1. MgBeGe2P3Sb (P1): r2SCAN hole eff. mass (directional harmonic avg.) 0.267 m_0, Hill shear modulus 41.55 GPa, Young's modulus E in the Hill approximation 104.2 GPa, energy relative to the composition-weighted average of Be$_2$Ge$_2$P$_3$Sb and Mg$_2$Ge$_2$P$_3$Sb in their C2 forms 39.60 meV atom⁻¹, ν (Hill average) 0.254, aggregate compressional wave velocity V$_P$ 5.765 km s⁻¹
2. La1 N1 O2 Sc2 (No. 164): SevenNet-l3i5 (machine-learned potential) E$_{form}$ -2.6 eV atom⁻¹
3. Zn2SeTe (I-42d), (110) surface, 10.4 Å film: PET-OMat-S (machine-learned potential) surface energy σ 0.3 J/m2
4. C8 Nb3 Si5 (No. 156): HSEsol density of electronic states g(E) within roughly 0.4 eV on either side of the Fermi level 0.251 states/eV per atom
5. Ta$_2$PdS$_6$ (tantalum palladium sulfide) (No. 12), bromine at the sulfur position (Br$_{S}$) (site 2 of 3), 1 in 18: rVV10 density of electronic states g(E) within roughly 0.4 eV on either side of the Fermi level 0.181 states/eV per atom
6. C1 Hf1 N1 Zr1 (No. 156): PBEsol density of electronic states g(E) within roughly 0.4 eV on either side of the Fermi level 0.231 states/eV per atom
7. Mo3 S6 Se2 V1 (No. 156), neutral molybdenum vacancy (Vac$_{Mo}$) (site 2 of 3), 36-atom cell: PBEsol+DMFT maximum dynamically screened moment of a d shell in the paramagnetic state 0.548 μB, maximum instantaneous local moment of a d shell 1.836 μB
8. Ge2 Nb2 Si4 Ta1 (No. 1): HSE06 V/N 15 Å^3/atom
9. LaRh2B2N (I4/mmm), (100) surface, 9.7 Å film: PBEsol surface energy σ 2.1 J/m2
10. DyNi2P2 (I4/mmm): MS0 density of electronic states g(E) within roughly 0.2 eV on either side of the Fermi level 0.645 states/eV per atom, spin polarisation near the Fermi level -49.01 %, max. atomic spin moment m$_s$ 4.564 μB
11. copper nitride (No. 221), chromium at the copper position (Cr$_{Cu}$), 8.33% Cr: HSEsol (remark: doubtful: differences from other cells or methods may come from unequal k-meshes, smearings or other settings) max. atomic spin moment m$_s$ 3.979 μB
12. Ca-Ag-In compound Ca$_3$AgIn$_2$ (No. 123), (110) surface plane, 10.5 Å film: vdW-DF3-opt2 (remark: doubtful: it includes the strain energy of another functional's geometry) surface energy σ 0.7 J/m2
13. CdHg3Se4 (I-42m), As substituting for Se, 1 in 16: PBEsol (remark: doubtful) total spin moment per cell 0.485 μB, max. atomic spin moment m$_s$ 0.096 μB
14. EuH2 (Pnma), (001) surface, 3.5 Å film: PBEsol max. atomic spin moment m$_s$ 6.592 μB
15. Fe-Zn-Ga compound Fe$_4$ZnGa (No. 12), (100) surface plane, 3.5 Å film: HSE06 theoretical band gap 0.0 eV
16. chalcopyrite silver aluminum telluride, ruthenium at the aluminum position (Ru$_{Al}$), 1 in 10: AM05 total spin moment per cell 1 μB, max. atomic spin moment m$_s$ 0.696 μB
17. Ti$_6$AuAs$_2$ (titanium gold arsenide) (No. 189), (10$\bar{1}$0) surface plane, 6.1 Å film: HSE06 (remark: doubtful: it includes the strain energy of another functional's geometry) surface energy σ 2.1 J/m2
18. As2 Cs1 In2 O1 Rb1 (No. 8): HSEsol theoretical band gap 1.5 eV
19. Ti$_3$MoC$_4$ (titanium molybdenum carbide) (No. 139), (100) surface plane, 10.7 Å film: PBEsol density of electronic states g(E) within roughly 0.2 eV on either side of the Fermi level 0.313 states/eV per atom
20. La$_3$Rh$_9$P$_2$ (lanthanum rhodium phosphide) (No. 164), arsenic at the phosphorus position (As$_{P}$), 1 in 4: r2SCAN density of electronic states g(E) within roughly 0.4 eV on either side of the Fermi level 0.603 states/eV per atom
21. Cd5Hg3Se6Te2 (P1), neutral Se vacancy (site 1 of 6), 32-atom cell: r2SCAN average outward movement of the atoms coordinating the defect site -0.095 Å, maximum host-atom displacement Δr$_{max}$ 1.696 Å
22. NiSeS (P213), (001) surface, 11.3 Å film: HSE06 (remark: doubtful: it includes the strain energy of another functional's geometry) surface energy σ -0.1 J/m2
23. Tl2PdHgCl6 (C2/m): HSE06 theoretical maximum bandgap in the neighbourhood of the Fermi energy 2.819 eV, theoretical HOMO-LUMO energy gap ΔE$_{HL}$ 2.819 eV
24. AuAgSb (gold silver antimonide) (No. 216), (110) surface plane, 9.1 Å film: PBEsol (remark: doubtful) density of electronic states g(E) within roughly 0.2 eV on either side of the Fermi level 0.388 states/eV per atom
25. Hf4PtS10 (C2/m), sheet, 1 layer: r²SCAN+D3(BJ) theoretical band gap 1.5 eV
26. K2 S2 Sc2 Se1 Te1 (No. 8): MACE-MPA-0 (machine-learned potential) transverse wave speed c$_T$ in a polycrystalline solid 2.503 km s⁻¹, Debye temperature Θ$_D$ from the average sound velocity 277.3 K
27. Mo1 S1 Se7 W3 (No. 6), bismuth at the selenium position (Bi$_{Se}$) (site 6 of 7), 1 in 14: rVV10 (remark: doubtful: the moment doesn't fit the electron count, so bands are partly filled on this k-mesh) total spin moment per cell 0.858 μB, max. atomic spin moment m$_s$ 0.115 μB
28. SrRhAs (strontium rhodium arsenide) (No. 198), (001) surface plane, 6.5 Å film: PBEsol density of electronic states g(E) within roughly 0.2 eV on either side of the Fermi level 0.640 states/eV per atom
29. Sr-Au-Zn compound Sr$_2$Au$_6$Zn$_3$ (No. 167), neutral zinc vacancy (V$_{Zn}$), 44-atom cell, from the pure elements: vdW-DF-C09 (remark: doubtful: it includes the strain energy of another functional's geometry) ΔE$_f$ 1.4 eV
30. Au-Ag-Sn compound Au$_3$Ag$_2$Sn$_3$ (No. 193), (11$\bar{2}$0) surface plane, 8.2 Å film: WC (remark: doubtful: it includes the strain energy of another functional's geometry) surface energy σ 0.8 J/m2
31. TiVN (titanium vanadium nitride) (No. 156), (11$\bar{2}$0) surface plane, 8.7 Å film: optB88-vdW net spin moment 0.1 Bohr magnetons per atom
32. K$_2$MnHgCl$_6$ (potassium manganese mercury chloride) (No. 2): PET-OMat-S (machine-learned potential) (remark: not the ground state) lowest ω$_{opt}$(Γ) (< 0 if imaginary) 26.81 cm-1